DFT results

barium thioaluminate in I422, tetragonal | PET-MAD-S 1.6 (machine-learned potential) | mean atomic volume: 25.8 Å³ per atom
CdCu2GeSe2Te2 in C2, monoclinic, -2.4% biaxial strain in the (010) plane, other dimensions held | HSE06 | computed minimum direct energy gap: 0.939 eV | energy relative to the unstrained structure: 12.65 meV atom⁻¹ | mean in-plane stress σ_∥ (positive = tensile): -3.120 GPa
Ag2MgGeSe4 in Ama2, orthorhombic | BEEF-vdW | average DOS within approximately ±0.4 eV of the Fermi level: 0.406 states/eV per atom
Mg2ZrTiPd4Bi4 in I-4 | HSE06 | computed band gap: 0.00 eV
C11H24Cl6Al2Te2 in P-1 | mBEEF (remark: doubtful: it includes the strain energy of another functional's geometry) | ΔE_f: -0.46 eV per atom
AlCo2Mo in Fm-3m, cubic, spins up-up-down-down | LDA | average DOS within approximately ±0.4 eV of the Fermi level: 1.252 states/eV per atom | maximum site-projected spin moment: 0.646 μB
NiCo3Rh8Mo4 in Cm, monoclinic, -1% biaxial strain in the (010) plane | r²SCAN | average DOS within approximately ±0.4 eV of the Fermi level: 0.696 states/eV per atom | spin polarization around the Fermi energy: -1.10 % | maximum site-projected spin moment: 1.648 μB
C9H7N5 in P-1, triclinic, at 4.5 GPa | HSE06+D3 | longest H–neighbour distance in the first coordination sphere: 1.086 angstrom | relative change in volume ΔV/V_0: -17.75 %
Al2B4SbPAs4 in Cm | r²SCAN | mean atomic volume: 16.9 Å³ per atom
C10H10Cl2CdN6O2 in P-1, triclinic | HSE06+D3(BJ) (remark: doubtful) | m_e*: 4.57 mₑ
ZnAg2GeSe3Te in Amm2, orthorhombic | r²SCAN | ΔE_f: -0.28 eV per atom
W2Ru5Ir in Amm2 | vdW-DF3-opt2 | computed band gap: 0.00 eV
Ba4BiI5 in Immm, +3.38% shear strain between [010] and [001] | HSE06 | computed band gap: 1.88 eV
LaHgPb in P63mc | HSE06 | incompressibility: 51 GPa
CrV2P6 in P6/mmm, hexagonal | PBEsol | mean atomic volume: 12.4 Å³ per atom
ordered Hf0.25Zr0.75S0.75Se1.25 in Cm, monoclinic, at 4 GPa | HSE06+D3(BJ) | computed minimum direct energy gap: 0.851 eV